At the HSE06 level, cubic Cu4HfTe4 in P-43m shows a computed band gap of 2.17 eV.